DFT results

r2SCAN+rVV10 run on C2H3ClCuN(001) surface (No. 62), top layer CuH, then N finished: E_surf = 0.23 J/m^2
r2SCAN with HSE06 band edges run on calcium indium sulfide (No. 66), interstitial S (remark: further charges may be stable) finished: transition level (+2/0) above Ev = 0.93 eV, transition level (+2/0) below Ec = 2.18 eV, transition level (0/−2) above Ev = 1.82 eV, transition level (0/−2) below Ec = 1.29 eV
r2SCAN run on Li2Nd2Si3(100) surface (No. 63), top layer Li2Nd2Si3, then Li2Nd2Si3 finished: E_surf = 1.34 J/m^2
r2SCAN+rVV10 run on Ca4Bi1.467P0.533O (No. 139), substitutionally disordered alloy finished: formation energy per atom = -1.79 eV per atom
HSE06 run on gamma-Ca2SiO4 (Pnma), Li on Ca's site, site 4a at 0 0 0 (remark: further charges may be stable) finished: donor level (+1/0) above Ev = 0.17 eV, donor level (+1/0) below Ec = 5.77 eV, acceptor level (0/−1) above Ev = 0.93 eV, acceptor level (0/−1) below Ec = 5.02 eV
HSE06 run on KLaTe2 (No. 166), interstitial Te (remark: further charges may be stable) finished: transition level (+2/0) above Ev = 0.26 eV, transition level (+2/0) below Ec = 1.94 eV
r2SCAN run on SrAgSF(001) surface (No. 129), top layer a half-occupied layer of Ag, then S finished: outward displacement of the outermost Ag atoms relative to the slab centre = -0.63 angstrom
r2SCAN with HSE06 band edges run on In2Si2O7 (C2/m), F on O's site, site 4i at 0.39 0 0.72 (remark: further charges may be stable) finished: unpaired-spin count for q = +1 = 0.00, unpaired-spin count for q = 0 = 1
r2SCAN run on Mg2Zn3SeS4 (No. 119), electron trapped by its own lattice distortion (remark: no self-trapped carrier was found) finished: EST = 0.00 eV
r2SCAN+rVV10 run on Sr2MgBiSb (Cmc21), (100) surface, ending in Sr2MgBiSb over Sr2MgBiSb finished: E_surf = 0.88 J/m^2
r2SCAN run on Co3Ni4(101) surface (No. 139), top layer Ni, then Co, Ni, Co, Ni and Co finished: directionally averaged tensile surface stress = 1.5 N/m
HSE06 run on cubic Sc2O3 (Ia-3), Mg on Sc's site next to a vacancy of Sc finished: Eb (energy cost of separating the pair) for (Mg_Sc-V_Sc)⁻¹ from Mg_Sc⁻¹ + V_Sc⁰ = 0.32 eV
r2SCAN with HSE06 band edges run on RbPt2S3 (No. 166), Pt vacancy, on the 9e position, fractional coordinates 0.5, 0, 0 (remark: further charges may be stable) finished: unpaired-spin count for q = +2 = 0.00, unpaired-spin count for q = +1 = 1, unpaired-spin count for q = 0 = 0.00, unpaired-spin count for q = -1 = 1, unpaired-spin count for q = -2 = 0.00
r2SCAN+U run on Nb9WO25(10-1) surface (No. 5), top layer O, then Nb, O (out of NbO), a half-occupied layer of O, Nb (out of NbO), O, O and O finished: directionally averaged tensile surface stress = 2.1 N/m
r2SCAN+rVV10 run on olivine-type Mg2SnSe4(010) surface, top layer a half-occupied layer of MgSe2, then MgSnSe2, from the bulk band edges finished: IP = 5.83 eV
HSE06 run on SbAsS3 (Pnma), (001) surface, ending in S over AsS, from the bulk band edges finished: IP = 5.80 eV